Calculations on a 4-atom Nb cluster on hydroxylated monoclinic HfO2(-111), with 2.3 terminal OH and 2.3 bridging OH per nm² (unreacted with the surface) with HSE06+D3(BJ)//r²SCAN+rVV10 (remark: the same calculation in r2SCAN+rVV10 missed its lab check; rests on an intact structure that is metastable against reacting with the surface) yield an energy of the heaped or upright form relative to the flat-lying form of 0.50 eV. Calculations on a cluster of 2 Co atoms on α-cristobalite SiO₂(101) with 4.9 surface Cl per nm² (not reacted with the substrate) with HSE06+D3(BJ)//r²SCAN+rVV10 (remark: the same calculation in r2SCAN+rVV10 missed its lab check; rests on an intact structure that is metastable against reacting with the surface; the flat form may be barely stable, or a saddle) yield an energy of the heaped or upright form relative to the flat-lying form of 0.17 eV. With DFT-PBEsol, we obtain for Zn ad-cluster of 3 atoms on Cu(100) (not reacted with the substrate) (remark: the same calculation in r2SCAN+rVV10 missed its lab check) an energy of the heaped or upright form relative to the flat-lying form of 1.21 eV. Calculations on bismuth cluster (n = 3) on a bare MgO(100) substrate (not reacted with the substrate) with rev-vdW-DF2 (remark: the same calculation in r2SCAN+rVV10 missed its lab check; the heaped form may be barely stable, or a saddle; the flat form isn't level) yield an energy of the heaped or upright form relative to the flat-lying form of 0.43 eV. With r²SCAN+rVV10, we obtain for Nb ad-cluster of 6 atoms on Ag(111) (not reacted with the substrate) (remark: this method missed its lab check) an energy of the heaped or upright form relative to the flat-lying form of 0.27 eV. Calculations on Mg ad-cluster of 5 atoms on Ta(110) (not reacted with the substrate) with DFT-PBEsol (remark: the same calculation in r2SCAN+rVV10 missed its lab check) yield an energy of the heaped or upright form relative to the flat-lying form of 0.97 eV. With DFT-PBEsol, we obtain for a 4-atom In cluster on θ-TaN(0001), with a full layer of NH in the places of the next N (unreacted with the surface) (remark: the same calculation in r2SCAN+rVV10 missed its lab check; an idealized termination) an energy of the heaped or upright form relative to the flat-lying form of -0.01 eV. With rev-vdW-DF2, we obtain for the Mg_3 cluster on H-terminated 4H-SiC(0001) (one H per top-layer Si atom) (not reacted with the substrate) (remark: the same calculation in r2SCAN+rVV10 missed its lab check) an energy of the heaped or upright form relative to the flat-lying form of 0.18 eV. Calculations on a 4-atom Sn cluster on bare WC(0001), ending in W (unreacted with the surface) with DFT-PBEsol (remark: the same calculation in r2SCAN+rVV10 missed its lab check; a larger cell may hold a lower, longer shape) yield an energy of the heaped or upright form relative to the flat-lying form of 1.58 eV. With r²SCAN+rVV10, we obtain for Nb_5 on clean rutile TiO₂(110) (not reacted with the substrate) (remark: this method missed its lab check; rests on an intact structure that is metastable against reacting with the surface; depends on the slab's thickness) an energy of the heaped or upright form relative to the flat-lying form of -1.08 eV. Calculations on Pd5 adsorbed on single-layer 1T-PtSe₂ (not reacted with the substrate) with r²SCAN+rVV10 (remark: this method missed its lab check; rests on an intact structure that is metastable against reacting with the surface) yield an energy of the heaped or upright form relative to the flat-lying form of 0.11 eV. With DFT-PBEsol, we obtain for Mn_6/β-Mo₂N(001) (bare surface) (not reacted with the substrate) (remark: the same calculation in r2SCAN+rVV10 missed its lab check; rests on an intact structure that is metastable against reacting with the surface) an energy of the heaped or upright form relative to the flat-lying form of 0.49 eV. Calculations on Al6 adsorbed on single-layer 1T-HfS₂ (not reacted with the substrate) with HSE06+D3(BJ)//r²SCAN+rVV10 (remark: the same calculation in r2SCAN+rVV10 missed its lab check; a larger cell may hold a lower, longer shape; the program warned about an electronic state) yield an energy of the heaped or upright form relative to the flat-lying form of 0.20 eV.